crystal	symmetry	system	theory	lowest zone-centre optic mode frequency (negative when imaginary) [1/cm]
ordered Ge0.75Si0.25	R3m	(10-10)-plane biaxial strain: -3%, cell clamped out of plane	GFN1-xTB (tight binding)	45.36
Ta2NbGe3	P-3m1	-	PBEsol	86.15
CuAu-ordered InGaSb2	P-4m2	-	LDA	43.13
In2Al2AsSb3	Pmm2	+1.6% biaxial strain in the (100) plane	PBE	40.61
ordered Mg0.5Zn0.5GeO3	Cm	-	rigid-ion Morse (force field)	114.1
B2 ruthenium aluminide	Pm-3m	(001) in-plane biaxial strain of -1.2%	PBE	317.3
hexagonal close-packed aluminum	-	(0001) in-plane biaxial strain of +0.5%	r²SCAN	160.8
L10 PdZn	P4/mmm	-2% uniaxial strain along [100]	PW91	146.1
InGaS2	P-6m2	+4.5% biaxial strain in the (0001) plane, other dimensions held	MACE-MPA-0+D3(BJ) (machine-learned potential)	25.22
ordered Ba0.5Sr0.5MoO3	P4/mmm	-	PET-OMat-S (machine-learned potential)	-93.20
Fe3Rh3AsP2	Pm	-	MACE-MPA-0 (machine-learned potential)	75.36
NaMg4Sc	F-43m	-	SevenNet-0 (machine-learned potential)	92.40
ordered InSe0.75S0.25	P3m1	-	LDA	17.47
B2 CuPd	-	(001)-plane biaxial strain: +2%, cell clamped out of plane	SevenNet-0 (machine-learned potential)	172.4
ScIn3O6	R3	-	SevenNet-0+D3(BJ) (machine-learned potential)	124.8
Y2In3BP6	Cm	-	PET-OMat-S (machine-learned potential)	-194.0